First-principles data

Formula, Symmetry, Case, Method, Remark, Result
PdNi(100) slab, Pmmn, t_film = 8.1 Å, vdW-DF-cx, doubtful: it includes the strain energy of another functional's geometry, specific surface energy 2.44 J/m2
β-tin-type InSb(100) slab, I4̄m2, t_film = 11.9 Å, DFT-PBE, -, mean nearest-neighbour distance 3.079 Å; film thickness t from the outermost nuclear positions 9.628 Å; min. internuclear distance 3.068 Å